1. SiTe in P-3m1: r2SCAN+rVV10 exfoliation energy 57.7 meV/Å², exfoliation energy 372 meV/atom, layer step in vacuum level 0.57 eV, layer thickness between outermost nuclei 1.52 Å
2. HfSbS4 in C2/m, #12: r2SCAN+rVV10 exfoliation energy 16.6 meV/Å², exfoliation energy 65 meV/atom, layer states at Fermi level 0.31 per eV per atom, layer work function 5.94 eV, layer thickness between outermost nuclei 2.93 Å
3. ZnPt3O8 in R-3m, #166: r2SCAN+rVV10 exfoliation energy 27.5 meV/Å², exfoliation energy 77 meV/atom, exfoliation energy from a better stacking 28.4 meV/Å², layer states at Fermi level 0.35 per eV per atom
4. C5H5N2NaO4 in P-1, #2: r2SCAN+rVV10 exfoliation energy 37.8 meV/Å², exfoliation energy 41 meV/atom, layer ionisation energy 6.66 eV, layer electron affinity 4.50 eV
5. LuCl3 in R-3, #148: r2SCAN+rVV10 exfoliation energy 10.1 meV/Å², exfoliation energy 48 meV/atom, layer ionisation energy 8.60 eV, layer electron affinity 2.88 eV
6. SnVI4 in C2/m, #12: r2SCAN+U+rVV10 exfoliation energy 12.0 meV/Å², exfoliation energy 64 meV/atom, exfoliation energy from a better stacking 12.4 meV/Å²
7. MnZrSe4 in P2/m, #10: r2SCAN+rVV10 exfoliation energy 20.2 meV/Å², exfoliation energy 78 meV/atom, layer work function 5.50 eV, layer thickness between outermost nuclei 3.12 Å, layer spacing in the crystal 6.05 Å
8. Fe4TeSe3 in Amm2, #38: r2SCAN+rVV10 exfoliation energy 19.7 meV/Å², exfoliation energy 76 meV/atom, layer step in vacuum level 0.24 eV, layer thickness between outermost nuclei 3.14 Å
9. TiTe5 in Cm, #8: r2SCAN+rVV10 exfoliation energy 19.3 meV/Å², exfoliation energy 86 meV/atom, layer step in vacuum level 0.04 eV
10. SrCaNi3 in P3m1, #156: r2SCAN+rVV10 exfoliation energy 57.0 meV/Å², exfoliation energy 160 meV/atom, layer states at Fermi level 0.67 per eV per atom, layer step in vacuum level 0.01 eV, layer net moment 1.02 μB per formula unit
11. SrSb2O4 in C2/m, #12: r2SCAN+rVV10 exfoliation energy 17.8 meV/Å², exfoliation energy 33 meV/atom, layer ionisation energy 5.50 eV
12. C12H14CaN8 in P2_1/c, #14: r2SCAN+rVV10 exfoliation energy 22.0 meV/Å², exfoliation energy 27 meV/atom, exfoliation energy without relaxing the layer 31.4 meV/Å², layer ionisation energy 4.81 eV
13. CsSnH in P2_1/m, #11: r2SCAN+rVV10 exfoliation energy 17.4 meV/Å², exfoliation energy 79 meV/atom, layer ionisation energy 2.05 eV
14. PdTeSe in P3m1, #156: r2SCAN+rVV10 exfoliation energy 40.7 meV/Å², exfoliation energy 179 meV/atom, layer step in vacuum level 0.87 eV, layer thickness between outermost nuclei 2.73 Å
15. Y(OH)2I in P2_1/m, #11: r2SCAN+rVV10 exfoliation energy 24.1 meV/Å², exfoliation energy 48 meV/atom, layer ionisation energy 5.96 eV
16. Ba2Ni2Ir in R-3m, #166: r2SCAN+rVV10 exfoliation energy 40.2 meV/Å², exfoliation energy 125 meV/atom, layer states at Fermi level 0.55 per eV per atom, layer work function 2.79 eV, layer net moment 0.77 μB per formula unit